Simulation summary

According to DFT (LDA), a neutral Al monovacancy (site 2 of 4) in Al$_4$P$_3$As in Cm, #8 (32-atom host supercell, chemical potentials taken from the elemental phases) (remark: doubtful: it includes the strain energy of another functional's geometry) has a defect formation energy of 5.4 eV.

According to rev-vdW-DF2, a neutral Se monovacancy (site 2 of 4) in CdPbSe$_2$ in P3m1, #156 (32-atom host supercell, chemical potentials taken from the elemental phases) has a defect formation energy of 2.3 eV.

At the DFT-PBEsol level, neutral antisite Ti on the Al sublattice in AlTi$_2$C MAX phase in P6$_3$/mmc, #194 (32-atom host supercell, chemical potentials taken from the elemental phases) shows a defect formation energy of 1.3 eV.

According to SevenNet-l3i5 (machine-learned potential), a neutral interstitial H atom in CuCaF$_4$ in I4/mcm, #140 (24-atom host supercell, chemical potentials taken from the elemental phases) has a defect formation energy of 0.2 eV.

At the SevenNet-l3i5+D3(BJ) (machine-learned potential) level, a neutral Mg-on-Cd antisite in MgCdS2 in P3m1 (36-atom cell, from the pure elements) shows a defect formation energy of -1.7 eV.

According to rSCAN, neutral antisite Bi on the vanadium sublattice in VBiMg$_2$O$_6$ in Pnma, #62 (40-atom host supercell, chemical potentials taken from the elemental phases) (remark: doubtful: it includes the strain energy of another functional's geometry) has a defect formation energy of 7.9 eV.

At the LAK level, a neutral Pd monovacancy (next to 3 Al and 6 Y) in AlPdY in P31m, #157 (27-atom host supercell, chemical potentials taken from the elemental phases) (remark: doubtful: it includes the strain energy of another functional's geometry) shows a defect formation energy of 2.0 eV.

At the MACE-MPA-0 (machine-learned potential) level, a neutral S monovacancy (site 2 of 2) in Pt$_3$S$_2$Se$_4$ in P3m1, #156 (36-atom host supercell, chemical potentials taken from the elemental phases) (remark: doubtful: it includes the strain energy of another functional's geometry) shows a defect formation energy of 1.2 eV.